Compound, Symmetry, System, Functional, Remark, Result
the gas-phase dissociative ionization e⁻ + AsH2I → AsH2 + I⁺ + 2 e⁻, -, -, B2GP-PLYP-D3(BJ)//ωB97X-D3(BJ), not checked against measurements, 0 K thermochemical threshold energy 12.29 eV
Mo_2 cluster on α-cristobalite SiO2(101) with 4.9 Si-CH3 groups per nm², -, lowest-energy non-flat-lying structure, r2SCAN+rVV10, -, shortest Mo-Mo internuclear distance in the cluster 2.01 Å; shortest distance to a surface O atom 2.58 Å; cluster charge by Bader (QTAIM) partitioning 0.11 e; Hirshfeld net spin population N↑ − N↓ of the cluster 0.2 μB; cluster adhesion energy referenced to the unrelaxed gas-phase cluster in its supported shape (positive means bound) 0.49 eV
W(CO)6 adsorbed on bare Co(0001), -, "coverage 1.19 per nm², intact", r2SCAN+rVV10, "at best metastable, as a reacted form is lower in r2SCAN+rVV10", net Bader charge of the adsorbate -1.21 e; ΔWF on adsorption 0.28 eV; absolute value of the Hirshfeld magnetic moment on the adsorbate 0.41 μB
H2SO4-promoted Si–O hydrolysis in water of Si(CH3)(OH)2-OSiH3 (a cluster model of low-k organosilicate glass), -, "3 extra explicit H2O, [preassociated etchant] = 1 M, associative mechanism", ωB97M-V/C-PCM//B3LYP-D4, this method missed its lab check, "G_rel of the product complex (25 °C, reference: infinitely separated reactants) 24.3 kJ mol⁻¹"
gas-phase reaction Al(CH3CH(CH2)CH3)2(N(CH3)2) → Al(CH3CH(CH2)CH3)(N(CH3)2) + CH3CH(CH2)CH3, -, -, r2SCAN+rVV10//PBE0-D3(BJ), not checked against measurements, enthalpy of reaction at 298 K 301.2 kJ mol⁻¹
SiH3SiH2 adsorbed on the CH2CHCH2-precovered Si-terminated CoSi2(111) surface (6.3 CH2CHCH2/nm²), -, surface cell area 1.12 nm², RPBE//rev-vdW-DF2, "the same calculation in rev-vdW-DF2 missed its lab check on clean surfaces; the surface itself rearranges; the layer rearranges into a higher form than its reference, and a lower one may exist; a bond is so stretched that an adsorbate may be little more than its pieces; the search may have missed a lower arrangement of the layer", weakening of adsorption relative to the clean surface (positive if weaker) 2.39 eV
elemental silicon, -, "C-Bi pair (CSi–BiSi), charge -1, Cs but nearly C3v symmetry, local vibrational mode: the 2nd highest of 2", HSE06 at r2SCAN's lattice, -, vibrational wavenumber in the harmonic approximation using a cell with 64 sites and a single k point 718 cm⁻¹
cubic ruthenium monoaluminide, "Pm-3m, #221", substitutional Cr on the Al site at the [001](110) unstable stacking fault, PBEsol on r2SCAN geometries, "not checked against measurements; the reference site may not be converged; the guest's magnetic state differs between sites; this method finds another magnetic state; the straight path's top, though a path that relaxes sideways is lower", segregation energy at the site closest to the fault plane (negative = bound) 0.173 eV; segregation energy at the lowest-energy site near the fault (negative = bound) -0.004 eV
first intermediate in the aqueous cleavage of the In-O bond of In(OH)2(H2O)-OSi(OH)3 (a cluster model of a silicate of In) by HF, -, "3 further explicit waters, etchant at 1 mol/L, a path on which the metal first binds the new group; at this point: with the bond whole and a new group other than water on the metal", B3LYP-D4/C-PCM, -, In–O(leaving group) distance 2.130 Å; d(In–F) of the new bond 2.067 Å; angle of the new bond relative to the bond to the leaving group 170 deg
dissociative electron capture by gaseous GaH3 to give GaH2⁻ and atomic hydrogen, -, -, r2SCAN-D4//ωB97X-D3(BJ), not checked against measurements, 0 K thermochemical threshold energy 2.21 eV
monoclinic hafnium oxide, -, "Tc-for-Hf substitution, total magnetic moment 0 μB for q = +3 and 1 μB for q = +2", HISS, the host itself traps this carrier about as well; this method missed its lab check, E(3+/2+) - E_VBM 0.51 eV; E_CBM - E(3+/2+) 6.07 eV
dissociation of adsorbed SiH into adsorbed H and Si on the Si-terminated PtSi(011) surface (lattice parameters b < a < c), -, -, harmonic transition-state theory on RPBE//rev-vdW-DF2, -, base-10 logarithm of the forward reaction rate constant in s⁻¹ at 200 °C 8.8; base-10 logarithm of the forward reaction rate constant in s⁻¹ at 300 °C 9.6; base-10 logarithm of the forward reaction rate constant in s⁻¹ at 400 °C 10.1; log10 of the backward rate constant in site⁻¹ s⁻¹ at 300 °C and unit coverages 5.5
polar-oriented GaN with Si3N4 overlayers, -, N atom (bonded to 3 Si at 1.72 to 1.76 Å; 1.5 Å into the amorphous Si3N4 from the interface at the N face (000-1) of GaN) in a stack, HSE06 ΔSCF, atoms' shifts narrowly missed their lab check; one small model of the interface; includes this model's interface dipole, N 1s binding energy shift relative to the average inside the GaN layer 0.15 eV
AlH(N(CH3)2)2 adsorbate on the Al/Rh-terminated RhAl(110) slab, -, -, RPBE//rev-vdW-DF2, the same calculation in rev-vdW-DF2 missed its lab check, "adsorption energy E_ads (negative = bound) -1.87 eV; formation energy (reference phases: Al(s), CH4(g), NH3(g), H2(g)) 2.69 eV"
gas-phase Cl-loss channel [ZrCl3(NH2)]⁺ → [ZrCl2(NH2)]⁺ + Cl, -, -, ωB97M-V//ωB97X-D3(BJ), not checked against measurements, D(0 K) 2.32 eV
β-trisilicon tetranitride, "P63/m, #176", "interstitial As (As_i), charge state +2, 1 unpaired electron, free-carrier scattering neglected, directionally averaged", r2SCAN + T-matrix and Boltzmann transport, "this method missed its lab check on dopants that give free carriers; the defect's scattering is probably a little low; leaves out scattering by the defect's spin or reorientation; this method makes the pure crystal's conductivity far too high; rough, as an atom is too loosely held to be harmonic", phonon thermal conductivity at room temperature and a defect density of 1 × 10¹⁷ cm⁻³ 205 W/(m·K); phononic thermal conductivity at room temperature with 1 × 10¹⁸ defects per cubic centimeter 203 W/(m·K); phononic thermal conductivity at room temperature with 1 × 10¹⁹ defects per cubic centimetre 189 W/(m·K); lattice heat conductivity for 1 × 10²⁰ defects per cubic centimetre at room temperature 123 W/(m·K); phononic thermal conductivity at room temperature with 1 × 10²¹ defects per cubic centimetre 40.5 W/(m·K)